With r2SCAN + Landauer transport, we obtain for Mg_Ni substitution at the Σ3 (111)[1-10] STGB in CsCl-type NiAl (solute coverage 7.04 atoms/nm²) (remark: this method missed its lab check on pure metals' clean boundaries; the solute changed the boundary's structure; may not be converged) a solute-induced increase in specific grain boundary resistance of 1.11 fΩ m², a Sharvin-corrected specific resistance of 1.81 fΩ m², an average electron reflection coefficient of 66.1 % and a Landauer–Büttiker conductance per unit area of 0.3658 ×10¹⁵ S/m².

Calculations on Au at the Σ19 (116)[1-10] STGB in bcc Mo (0.61 nm² per solute atom) with GGA-PBEsol (remark: only its sign in r2SCAN was checked against measurements) yield a Rice-Wang change in work of separation per solute atom, solute at its most stable site on either fracture surface (negative if embrittling) of -1.25 eV.

With rev-vdW-DF2, we obtain for the band of the symmetric Mo-O stretch of O bonded to Ga and Mo (mixed with the Ga-O stretch of O bonded to Ga and Mo; one mode per cell) at the reacting site after the step MoO2Cl2 → MoO2Cl* + Cl* on Ga2O3(010) (β phase, clean surface) (cell area 1.4 nm²) (remark: such values missed their lab check in r2SCAN+rVV10; other bonds also changed, which the equation doesn't show; the product may have lower forms) a band position (harmonic approximation) of 844 cm^-1.

Calculations on a missing Si atom close to the Si3N4/Si(111) heterointerface (d = 3.7 Å into Si from interface 1, 4 bonded Si neighbours) with TASK (remark: one site in one model; the defect moves or rebonds away from this site; the same calculation in HSE06 missed its lab check) yield a U_eff = E(q+1) + E(q−1) − 2E(q) at q = +1 of -0.75 eV, a U_eff = E(q+1) + E(q−1) − 2E(q) at q = 0 of 1.91 eV and a U_eff = E(q+1) + E(q−1) − 2E(q) at q = -1 of 0.58 eV.